DFT results

KVSe2 in P6_3/mmc, no. 194, using the KNbSe2 cell parameters / r2SCAN meta-GGA / Voigt–Reuss–Hill shear modulus 33.58 GPa / Young's modulus (Voigt–Reuss–Hill average) 80.52 GPa / stiffness matrix element C11 90.48 GPa / stiffness matrix element C12 27.79 GPa / stiffness matrix element C13 13.58 GPa
Ta2MnPd9 in I4/mmm, no. 139, I4/mmm atomic arrangement with 67% mixed pairs / PET-OMat-S (machine-learned potential) (remark: not the ground state) / Voigt–Reuss–Hill shear modulus 72.98 GPa / Young's modulus (Voigt–Reuss–Hill average) 195.2 GPa / maximum zone-centre vibrational frequency of the computational cell 221.0 1/cm / ΔE relative to the P4/mmm configuration 7.687 meV per atom / Poisson's ratio (Hill) 0.338 / polycrystalline longitudinal elastic wave velocity vl 4.930 km s⁻¹